DFT results

Task: estimate the RPBE result for the chlorine interstitial (Clᵢ) in Al₂Au in Fm3̄m (after kicking one gold atom out of its site) (remark: not checked against measurements).
Answer: formation energy relative to the most stable Cl site in the extreme Au-rich limit, where a native defect has zero formation energy 1.01 eV, formation energy relative to the most stable Cl site in the extreme Al-rich limit, where a native defect has zero formation energy 1.23 eV and formation energy relative to the most stable Cl site, at the midpoint of the chemical potential range 0.63 eV

Task: estimate the PBEsol ΔSCF on r²SCAN+rVV10 geometries result for a surface Ga atom (bonded to 3 O, and to C of the adsorbate; 0.2 Å below the adsorbate-free surface's top heavy atom) beside reacted hexafluorobutadiene (split into F (on Ga) and C4F5 (on Ga and O)) on bare β-Ga2O3(010) (coverage 0.73 per nm²) (remark: its lab check passed, but had no case like this; the surface is metastable, as it has a lower form; its calibration, in a metal, may not carry over; other products may be lower).
Answer: binding energy Eb of the gallium 2p3/2 level with respect to the vacuum level of the surface without adsorbates (calibrated to one measured line) 1122.61 eV

Q: What does LAK on r²SCAN geometries give for F-43m AlSb containing 5.4×10²⁰ cm⁻³ of Mg_Al defects (3.12% of Al sites) (periodic impurity array (q = 0), undoped r2SCAN+rVV10 latt. params., w/o SOC) (remark: not checked against measurements)?
A: The EF depth below EV (undoped host in the RBA, same hole density p) is 0.180 eV and the Fermi-level DOS of the undoped crystal in the rigid-band approximation (RBA) at the same hole density p is 4.5e+21 per eV per cm³.

Q: What does rev-vdW-DF2 give for the band of the rock of CH3 bonded to Si (mixed with the antisymmetric Si-C stretch of CH3 bonded to Si; the 2nd highest in wavenumber of 3 such; 2 modes per cell) at the reacting site before the step O-SiMe3* + MoO2Cl2 → O-MoO2Cl* + SiMe3Cl (earlier: SiMe3(NMe2) binds at O-H and loses NMe2 as HNMe2) on hydroxylated α-cristobalite SiO₂(101) (single silanols, 4.9 OH/nm²) (slab model with a cell area of 1.6 nm²) (remark: such values missed their lab check in r2SCAN+rVV10)?
A: The harmonic vibrational frequency (intensity-weighted average) is 748 1/cm.